Sc4C2SSe (P-6m2) by DFT-r2SCAN -> heat of formation -1.5 eV/atom